vdW-DF3-opt1 run on LiIBr2 in P63/mmc, hexagonal finished: volume = 29.9 Å³ per atom
MACE-MPA-0 (machine-learned potential) run on In3VNi2Se6 in P-62m, hexagonal finished: shear modulus (Hill average) = 12.48 GPa, Young's modulus (Hill average) = 34.12 GPa, highest zone-centre vibration of the computed cell = 256.8 cm⁻¹, Poisson's ratio (Hill average) = 0.367, longitudinal speed of sound in a polycrystal = 3.111 km/s, transverse speed of sound in a polycrystal = 1.427 km/s